DFT results

ordered Cd0.25Zn0.75Se0.25S0.5Te0.25 (No. 8)
functional: optB86b-vdW
remark: doubtful: it includes the strain energy of another functional's geometry
enthalpy of formation: -0.61 eV atom⁻¹

Mg2ScPd (F-43m)
functional: MACE-MPA-0 (machine-learned potential)
enthalpy of formation: -0.41 eV atom⁻¹

TiGe3C4 (R3m)
functional: DFT-r2SCAN
enthalpy of formation: 0.19 eV atom⁻¹

ordered Sr0.75Ca1.25NF (No. 8)
functional: DFT-PBEsol
enthalpy of formation: -2.02 eV atom⁻¹

NaInI4 (No. 82)
functional: r2SCAN+rVV10
enthalpy of formation: -1.12 eV atom⁻¹

Sn2GePb2 (R-3m)
functional: MS2
enthalpy of formation: 0.20 eV atom⁻¹

Li4HgN2 (No. 166)
functional: DFT-PBEsol
enthalpy of formation: -0.33 eV atom⁻¹

TaNbVN3 (Amm2)
functional: DFT-HSE06
remark: doubtful: it includes the strain energy of another functional's geometry
enthalpy of formation: -1.24 eV atom⁻¹